reaction Ni(CH3N(CH2)CH2CH(CH3)O)(dmap)* → Ni(dmap)* + CH3N(CH2)CH2CH(CH3)O* on Ni(111), dmap: 1-dimethylamino-2-propoxide | rev-vdW-DF2 (remark: the barrier may be too low, as DFT didn't follow the whole path) | dTS(Ni-O), breaking bond: 3.00 Å | imaginary frequency of the transition state (magnitude, rigid slab): 57 cm⁻¹ | net Bader charge of the adsorbate at the transition state: -0.73 e | ZPE correction to Ea,fwd: -0.01 eV
the reaction Ni(NO)* → Ni* + NO* on Al-terminated Ni2Al3(10-11) | rev-vdW-DF2 | dTS(Ni-O), breaking bond: 2.60 Å | imaginary frequency of the transition state (magnitude, rigid slab): 185 cm⁻¹ | net Bader charge of the adsorbate at the transition state: -3.84 e | ZPE correction to Ea,fwd: -0.01 eV